formula, system, theory, remark, mole fraction at T(P_vap = 1 Torr)
gaseous AlC19H38N3O in the saturated vapor over solid Al2(C17H32N3)2(OMe)2(Me)2 (C17H32N3 has SMILES CCN(CC)C(=NC1CCCCC1)[N-]C1CCCCC1), C2/c molecular crystal with 2 formula units in the primitive unit cell, PBE0-D4//rev-vdW-DF2, "the same calculation in rev-vdW-DF2 missed its lab check on differences between like compounds; melting and decomposition are ignored; this method overstates metal-organics' vapor pressures, on average over tenfold", 0.70